Task: estimate the HSE12s result for a (110) slab of LaOH [F-43m, no. 216] (t_film = 11.9 Å).
Answer: ionization energy 5.1 eV

Task: estimate the hybrid DFT (HSE06) result for a (010) slab of zinc bismuth oxide ZnBi2O4 [C2/m, no. 12] (t_film = 5.1 Å).
Answer: ionization energy 5.8 eV

Task: estimate the EV93 result for the (100) surface of Mg3SSe2 [Immm] (5.7 Å film).
Answer: ionization energy 4.3 eV

Q: What does r2SCAN+rVV10 give for a (010) slab of strontium tungsten oxide SrW2O6 [C2/m, no. 12] (t_film = 4.4 Å)?
A: The ionization energy is 6.6 eV.

Task: estimate the r2SCAN+D3(BJ) result for a (110) slab of YTaN2O [Pmc21, no. 26] (t_film = 9.4 Å).
Answer: ionization energy 6.0 eV

Q: What does hybrid DFT (HSE06) give for a (001) slab of rubidium palladium hydride Rb2PdH2 [I4/mmm, no. 139] (t_film = 12.7 Å)?
A: The ionization energy is 2.2 eV.

Q: What does HISS give for a 2D sheet of Sb2STe2 [R-3m, no. 166] (layer number N = 1)?
A: The ionization energy is 5.4 eV.

Task: estimate the DFT (LDA) result for a (100) slab of mercury phosphide HgP2 [Pna21, no. 33] (t_film = 14.7 Å).
Answer: ionization energy 4.7 eV

Q: What does HISS give for a (110) slab of Mg2Si3O8 [C2/m, no. 12] (t_film = 4.7 Å)?
A: The ionization energy is 9.7 eV.

Q: What does r2SCAN+rVV10 give for a 2D sheet of CrTe2I [C2/m, no. 12] (2-layer-thick film)?
A: The ionization energy is 5.4 eV.

Task: estimate the r2SCAN+rVV10 result for the (100) surface of Ba4AsBr5 [Immm] (9.7 Å film).
Answer: ionization energy 3.1 eV

Task: estimate the DFT (PBEsol) result for the (11-20) surface of CsRbY2Se4 [P-6m2] (8.4 Å film).
Answer: ionization energy 4.4 eV

Q: What does hybrid DFT (HSE06) give for a (100) slab of Na2AgAsS4 [I-4, no. 82] (t_film = 3.5 Å)?
A: The ionization energy is 6.7 eV.

Task: estimate the r2SCAN+rVV10 result for a sheet of TiSn4S5Se5 [Cm] (2 layers) (remark: doubtful).
Answer: ionization energy 6.2 eV

Task: estimate the DFT (r2SCAN) result for a (100) slab of In2BPAs2 [Imm2, no. 44] (t_film = 7.6 Å).
Answer: ionization energy 4.5 eV

Task: estimate the hybrid DFT (HSE06) result for the (010) surface of KTlCu2Cl4 [I222] (14.7 Å film).
Answer: ionization energy 6.8 eV

Q: What does HISS+SOC give for a 2D sheet of Pt4S3Se3Te2 [Cm, no. 8] (2-layer-thick film) (remark: doubtful: this k-mesh is coarse for a metal)?
A: The ionization energy is 5.5 eV.

Task: estimate the HISS result for a 2D sheet of TeSe2.
Answer: ionization energy 5.9 eV

Task: estimate the HISS result for the (11-20) surface of LiNbO3-type MgTiO3 [R3c] (7.6 Å film).
Answer: ionization energy 8.7 eV

Q: What does mTASK give for the (100) surface of PbS2 [Pnnm] (10.8 Å film)?
A: The ionization energy is 4.3 eV.

Q: What does HSEsol give for the (010) surface of La2ScTiO6 [P21/c] (5.7 Å film) (remark: doubtful: this k-mesh is coarse for a metal)?
A: The ionization energy is 3.4 eV.

Q: What does SCAN+rVV10 give for a (001) slab of scheelite dysprosium orthovanadate (t_film = 5.6 Å)?
A: The ionization energy is 6.8 eV.

Q: What does HISS give for the (100) surface of BaCrS2 [P4/nmm] (9.1 Å film)?
A: The ionization energy is 3.9 eV.

Task: estimate the HSEsol result for the (010) surface of GaAl2PSb2 [Cm] (10.5 Å film).
Answer: ionization energy 5.4 eV

Task: estimate the hybrid DFT (HSE06) result for the (100) surface of B3N2P [I-4m2] (6.9 Å film).
Answer: ionization energy 5.0 eV

Task: estimate the MS-B86bl result for a (100) slab of InGa2N2As [Imm2, no. 44] (t_film = 3.4 Å).
Answer: ionization energy 4.2 eV

Task: estimate the HSEsol result for a (110) slab of SrBiO2Br [P21/m, no. 11] (t_film = 10.8 Å).
Answer: ionization energy 6.7 eV

Task: estimate the DFT (r2SCAN) result for a (100) slab of BeCd2SeTe2 [I-4m2, no. 119] (t_film = 10.6 Å).
Answer: ionization energy 5.4 eV

Task: estimate the hybrid DFT (HSE06) result for a (001) slab of rubidium thallium bromide Rb2TlBr3 [Immm, no. 71] (t_film = 21.5 Å).
Answer: ionization energy 5.5 eV

Task: estimate the hybrid DFT (HSE06) result for a (11-20) slab of cesium yttrium thallium selenide CsY2TlSe4 [P-6m2, no. 187] (t_film = 8.3 Å).
Answer: ionization energy 4.9 eV

Task: estimate the HISS result for a (010) slab of Pb3SeTe2 [C2/c, no. 15] (t_film = 13.4 Å).
Answer: ionization energy 5.2 eV

Q: What does HSE12s+SOC give for a (11-20) slab of InAl4N2P3 [R3m, no. 160] (t_film = 5.5 Å)?
A: The ionization energy is 5.8 eV.